Computed values

The (11-20) surface of GaAl2AsSb2 (P3m1) (4.3 Å film) was studied in DFT-PBE, where its E_surf equals 0.42 J m⁻².

A neutral Va_{Zr} center in cubic Zr3TiC4 (Pm-3m) (32-atom host supercell) was studied in rev-vdW-DF2, where its density of electronic states g(E) within roughly 0.4 eV on either side of the Fermi level equals 0.268 states/eV per atom.

a hexagonal cadmium telluride(10-10) slab (4.0-Å-thick slab) was studied in DFT-PBEsol, where its mean nearest-neighbor separation equals 2.750 angstrom, its slab thickness d between the centres of the outermost atoms equals 2.083 angstrom and its minimum interatomic distance equals 2.750 angstrom.

A Ge_{Sb} center in tetragonal In3As2Sb (I-4m2) (1/5 substitution) was studied in DFT-PBE, where its cell length a equals 4.442 angstrom, its length of lattice vector c equals 19.13 angstrom, its mean dopant–neighbour distance over the 4 closest atoms equals 2.661 angstrom and its ΔV/V (per-atom volumes) equals -1.375 %.

The (0001) surface of Y2O3 (R-3c) (10.1 Å film) was studied in DFT (LDA), where its ionization potential (IP) equals 3.73 eV.

Within PBE+D3(BJ), orthorhombic In3Al2As2Sb3 (Imm2) (remark: doubtful: it includes the strain energy of another functional's geometry) is found to have a formation enthalpy of -0.12 eV per atom.

Within DFT (LDA), orthorhombic TaNb2Si6 (C222) is found to have a density of electronic states g(E) within roughly 0.4 eV on either side of the Fermi level of 0.315 states/eV per atom.

Within DFT-PBE, Sb substituting for As (next to 3 Hf and 3 Zr) in HfZrAs2 (P-6m2) (25% Sb) is found to have a cell length a of 3.850 angstrom, a length of lattice vector c of 13.38 angstrom, a mean dopant–neighbour distance over the 6 closest atoms of 2.894 angstrom and a ΔV/V (per-atom volumes) of 5.722 %.